Computed values

Within transition-state theory on r2SCAN+rVV10, the reaction [CHO2]* + MoO2Cl2 → Cl* + [CHO2]MoO2Cl* at a full inhibitor layer of HCOOH (bound by HCOOH + OH* → CHO2* + H2O; 4.5 per nm²) on amorphous Al2O3 with 7.2 OH per nm² (1.11 nm² cell, gas at 10 Pa) (remark: not checked against measurements; an unconfirmed saddle; one patch of a glass that a learned potential made; other bonds change too; the product can fall back, so it assumes a further step that takes 1 s; the slab has a lower form; with estimated vibrations) is found to have a log10 of the net rate per site in s⁻¹ at 250 °C, ignoring competing reactions of -8.4, a log10 of the net rate per site in s⁻¹ at 400 °C, ignoring competing reactions of -9.7 and a log10 of the net rate per site in s⁻¹ at 550 °C, ignoring competing reactions of -10.5.
Within transition-state theory on r2SCAN+rVV10, the reaction HfCl4 → HfCl3* + Cl* at a full inhibitor layer of butanethiol (bound by BuSH → C4H9S* + ½ H2; 5.9 per nm²) on Mo (110), bare (1.54 nm² periodic slab, gas held at 10 Pa) (remark: not checked against measurements; from a constrained structure, not a true saddle; the final products' energy is unknown; the inhibitors move aside, over an unknown barrier; the top may be a constrained point on the way into the layer; with estimated vibrations) is found to have a log10 of the net rate per site in s⁻¹ at 150 °C, ignoring competing reactions of -37.2, a log10 of the net rate per site in s⁻¹ at 250 °C, ignoring competing reactions of -30.1 and a log10 of the net rate per site in s⁻¹ at 350 °C, ignoring competing reactions of -25.2.
The reaction Hf(NMe2)4 → Hf(NMe2)3* + NMe2* (Hf(NMe2)4 = tetrakis(dimethylamido)hafnium) at a full inhibitor layer of benzotriazole (bound by benzotriazole → C6H5N3*; 2.0 per nm²) on W (110), bare (1.48 nm² periodic slab, gas held at 10 Pa) was studied in transition-state theory on optB88-vdW//r2SCAN+rVV10 (remark: not checked against measurements; with estimated vibrations), where its log10 of the net rate per site in s⁻¹ at 150 °C, ignoring competing reactions equals -16.3, its log10 of the net rate per site in s⁻¹ at 250 °C, ignoring competing reactions equals -14.5 and its log10 of the net rate per site in s⁻¹ at 350 °C, ignoring competing reactions equals -13.3.
Within transition-state theory on optB88-vdW//r2SCAN+rVV10, the reaction O-[C3H9Si]* + Hf(NMe2)4 → O-Hf(NMe2)3* + [C3H9Si]NMe2 (Hf(NMe2)4 = tetrakis(dimethylamido)hafnium) at a full inhibitor layer of (dimethylamino)trimethylsilane (bound by SiMe3(NMe2) + H* → SiC3H9* + C2H7N; 2.5 per nm²), less one molecule per cell, on model Ru native oxide: disordered RuO2 overlayer on Ru(0001), 3.8 OH per nm² (1.57 nm² periodic slab, gas held at 10 Pa) (remark: not checked against measurements; from a constrained structure, not a true saddle; its electronic state is in doubt; one patch of a glass that a learned potential made; other bonds change too; the top may be a constrained point on the way into the layer; with estimated vibrations) is found to have a log10 of the net rate per site in s⁻¹ at 150 °C, ignoring competing reactions of -22.6, a log10 of the net rate per site in s⁻¹ at 250 °C, ignoring competing reactions of -19.2 and a log10 of the net rate per site in s⁻¹ at 350 °C, ignoring competing reactions of -17.0.
The reaction PH2(tBu) → PH2* + tBu* (opening one of the surface's Si-O bonds; PH2(tBu) = (tert-butyl)phosphine) on a-SiO2 in the dried state (surface concentration of free OH: 1.4/nm²) with Si sites that are strained and exposed (1.45 nm² periodic slab, gas held at 10 Pa) was studied in transition-state theory on rev-vdW-DF2//r2SCAN+rVV10 (remark: this method missed its lab check on sticking probabilities; one patch of a glass that a learned potential made; the product can fall back, so it assumes a further step that takes 1 s; the slab has a lower form; with estimated vibrations), where its log10 of the net rate per site in s⁻¹ at 150 °C, ignoring competing reactions equals -10.1, its log10 of the net rate per site in s⁻¹ at 250 °C, ignoring competing reactions equals -8.2, its log10 of the net rate per site in s⁻¹ at 350 °C, ignoring competing reactions equals -8.5 and its log10 of the net rate per site in s⁻¹ at 450 °C, ignoring competing reactions equals -9.1.
Within transition-state theory on rev-vdW-DF2//r2SCAN+rVV10, the reaction N-H* + Hf(MeCp)2Me(OMe) → N-Hf(MeCp)2Me* + MeOH (Hf(MeCp)2Me(OMe) = methoxo(methyl)bis(methylcyclopentadienyl)hafnium) at a full inhibitor layer of acetic acid (bound by AcOH + NH2* → C2H3O2* + NH3; 4.3 per nm²) on amorphous Si3N4 surface with 4.3 NH2 nm⁻² and 4.3 NH nm⁻² (1.16 nm² periodic slab, gas held at 10 Pa) (remark: not checked against measurements; a spectator ligand has slipped on or left its metal; its edge-sharing tetrahedra may be unusually reactive; one patch of a glass that a learned potential made; the slab has a lower form; with estimated vibrations) is found to have a log10 of the net rate per site in s⁻¹ at 150 °C, ignoring competing reactions of -26.4, a log10 of the net rate per site in s⁻¹ at 250 °C, ignoring competing reactions of -22.4 and a log10 of the net rate per site in s⁻¹ at 350 °C, ignoring competing reactions of -19.6.
The reaction Ge-H* + SiH3Me → Ge-SiH2Me* + H2 (SiH3Me = methylsilane) on Ge(100) (2×1) reconstructed surface with every dimer atom capped by one H (1.28 nm² periodic slab, gas held at 10 Pa) was studied in transition-state theory on rev-vdW-DF2//r2SCAN+rVV10 (remark: this method missed its lab check on sticking probabilities; other bonds change too), where its log10 of the net rate per site in s⁻¹ at 150 °C, ignoring competing reactions equals -14.4, its log10 of the net rate per site in s⁻¹ at 250 °C, ignoring competing reactions equals -11.5, its log10 of the net rate per site in s⁻¹ at 350 °C, ignoring competing reactions equals -9.4 and its log10 of the net rate per site in s⁻¹ at 450 °C, ignoring competing reactions equals -7.9.
The reaction O-H* + Ru(EtCp)2 → O-Ru(EtCp)* + EtCpH (Ru(EtCp)2 = bis(ethylcyclopentadienyl)ruthenium) at a full inhibitor layer of pyridine (bound by pyridine + H* → C5H6N*; 1.4 per nm²), less one molecule per cell, on amorphous TiO2 with 4.1 OH/nm² (1.46 nm² periodic slab, gas held at 10 Pa) was studied in transition-state theory on optB88-vdW//r2SCAN+rVV10 (remark: not checked against measurements; one patch of a glass that a learned potential made; with estimated vibrations), where its log10 of the net rate per site in s⁻¹ at 150 °C, ignoring competing reactions equals -7.7, its log10 of the net rate per site in s⁻¹ at 250 °C, ignoring competing reactions equals -6.4 and its log10 of the net rate per site in s⁻¹ at 350 °C, ignoring competing reactions equals -5.6.
The reaction BuSH → SBu* + H* (by S-H scission; BuSH = butanethiol) on monoclinic ZrO2(-111), hydroxylated (4.5 bridging OH per nm²) (1.33 nm² periodic slab, gas held at 10 Pa) was studied in transition-state theory on r2SCAN+rVV10 (remark: this method missed its lab check on sticking probabilities; includes a rearrangement of the surface; the product can fall back, so it assumes a further step that takes 1 s), where its log10 of the net rate per site in s⁻¹ at 150 °C, ignoring competing reactions equals 0.1, its log10 of the net rate per site in s⁻¹ at 250 °C, ignoring competing reactions equals -2.5, its log10 of the net rate per site in s⁻¹ at 350 °C, ignoring competing reactions equals -4.4 and its log10 of the net rate per site in s⁻¹ at 450 °C, ignoring competing reactions equals -5.7.
The reaction Ru(chd)(CO)3 → C9H7O3Ru* + H* (by C-H scission; Ru(chd)(CO)3 = tricarbonyl(1,3-cyclohexadiene)ruthenium) at a full inhibitor layer of acetylacetone (enol) (bound by Hacac → C5H7O2* + ½ H2; 2.5 per nm²), less one molecule per cell, on bare Ru(0001) (1.57 nm² cell, gas at 10 Pa) was studied in transition-state theory on r2SCAN+rVV10 (remark: not checked against measurements; assumes that the H is carried off; with estimated vibrations), where its log10 of the net rate per site in s⁻¹ at 150 °C, ignoring competing reactions equals -2.7, its log10 of the net rate per site in s⁻¹ at 250 °C, ignoring competing reactions equals 0.3 and its log10 of the net rate per site in s⁻¹ at 350 °C, ignoring competing reactions equals 2.3.
Within transition-state theory on optB88-vdW//r2SCAN+rVV10, the reaction Ru(EtCp)2 → C14H17Ru* + H* (by C-H scission; Ru(EtCp)2 = bis(ethylcyclopentadienyl)ruthenium) at a full inhibitor layer of butanal (bound by butanal → C4H7O* + ½ H2; 6.1 per nm²), less one molecule per cell, on Co (0001), bare (1.47 nm² periodic slab, gas held at 10 Pa) (remark: not checked against measurements; assumes that the H is carried off; the reference layer relaxed to a lower form; with estimated vibrations) is found to have a log10 of the net rate per site in s⁻¹ at 150 °C, ignoring competing reactions of -11.8, a log10 of the net rate per site in s⁻¹ at 250 °C, ignoring competing reactions of -9.8 and a log10 of the net rate per site in s⁻¹ at 350 °C, ignoring competing reactions of -8.4.
The reaction O-H* + Ru(tmm)(CO)3 → O-Ru(CO)3(tmm·H)* (Ru(tmm)(CO)3 = tricarbonyl(trimethylenemethane)ruthenium) at a full inhibitor layer of acetic acid (bound by AcOH + OH* → C2H3O2* + H2O; 4.1 per nm²), less one molecule per cell, on a-MoO3 with 4.1 OH/nm² (Mo native oxide model) (1.46 nm² periodic slab, gas held at 10 Pa) was studied in transition-state theory on HSE06-D3(BJ)//r2SCAN+rVV10 (remark: not checked against measurements; a structure isn't fully relaxed; from a constrained structure, not a true saddle; one patch of a glass that a learned potential made; the product can fall back, so it assumes a further step that takes 1 s; the reference layer relaxed to a lower form; with estimated vibrations), where its log10 of the net rate per site in s⁻¹ at 150 °C, ignoring competing reactions equals -6.8, its log10 of the net rate per site in s⁻¹ at 250 °C, ignoring competing reactions equals -7.3 and its log10 of the net rate per site in s⁻¹ at 350 °C, ignoring competing reactions equals -8.2.
The reaction [C5H7O2]* + HfI4 → I* + [C5H7O2]HfI3* at a full inhibitor layer of acetylacetone (enol) (bound by Hacac + OH* → C5H7O2* + H2O; 3.3 per nm²), less one molecule per cell, on amorphous HfO2 with 6.7 OH per nm² (1.19 nm² cell, gas at 10 Pa) was studied in transition-state theory on HSE06-D3(BJ)//r2SCAN+rVV10 (remark: not checked against measurements; from a constrained structure, not a true saddle; one patch of a glass that a learned potential made; the constraint may raise the top; the product can fall back, so it assumes a further step that takes 1 s; with estimated vibrations), where its log10 of the net rate per site in s⁻¹ at 150 °C, ignoring competing reactions equals -21.1, its log10 of the net rate per site in s⁻¹ at 250 °C, ignoring competing reactions equals -17.1 and its log10 of the net rate per site in s⁻¹ at 350 °C, ignoring competing reactions equals -14.3.
The reaction Hf(NMe2)4 → C8H23HfN4* + H* (by C-H scission; Hf(NMe2)4 = tetrakis(dimethylamido)hafnium) at a full inhibitor layer of acetic acid (bound by AcOH → C2H3O2* + H*; 3.2 per nm²), less one molecule per cell, on bare C54-phase TiSi2(001) (1.57 nm² periodic slab, gas held at 10 Pa) was studied in transition-state theory on rev-vdW-DF2//r2SCAN+rVV10 (remark: not checked against measurements; assumes that the H is carried off; the slab has a lower form; with estimated vibrations), where its log10 of the net rate per site in s⁻¹ at 150 °C, ignoring competing reactions equals -2.7, its log10 of the net rate per site in s⁻¹ at 250 °C, ignoring competing reactions equals -3.5 and its log10 of the net rate per site in s⁻¹ at 350 °C, ignoring competing reactions equals -4.1.
The reaction O-H* + Si2H6 → O-SiH2(SiH3)* + H2 on amorphous Si2N2O functionalized with NH2 at 1.7/nm², OH at 3.4/nm² and NH at 3.4/nm² (1.18 nm² periodic slab, gas held at 10 Pa) was studied in transition-state theory on rev-vdW-DF2//r2SCAN+rVV10 (remark: this method missed its lab check on sticking probabilities; its edge-sharing tetrahedra may be unusually reactive; one patch of a glass that a learned potential made; the slab has a lower form), where its log10 of the net rate per site in s⁻¹ at 150 °C, ignoring competing reactions equals -10.5, its log10 of the net rate per site in s⁻¹ at 250 °C, ignoring competing reactions equals -8.4, its log10 of the net rate per site in s⁻¹ at 350 °C, ignoring competing reactions equals -6.9 and its log10 of the net rate per site in s⁻¹ at 450 °C, ignoring competing reactions equals -5.8.
Within transition-state theory on r2SCAN+rVV10, the reaction MoCp2H2 → MoH2(C5H5)* + C5H5* (MoCp2H2 = bis(cyclopentadienyl)dihydridomolybdenum) at a full inhibitor layer of acetylacetone (enol) (bound by Hacac → C5H7O2* + ½ H2; 3.4 per nm²) on clean (100) surface of TiN (1.78 nm² periodic slab, gas held at 10 Pa) (remark: not checked against measurements; a structure isn't fully relaxed; from a constrained structure, not a true saddle; the final products' energy is unknown; with estimated vibrations) is found to have a log10 of the net rate per site in s⁻¹ at 150 °C, ignoring competing reactions of -55.8, a log10 of the net rate per site in s⁻¹ at 250 °C, ignoring competing reactions of -45.3 and a log10 of the net rate per site in s⁻¹ at 350 °C, ignoring competing reactions of -38.2.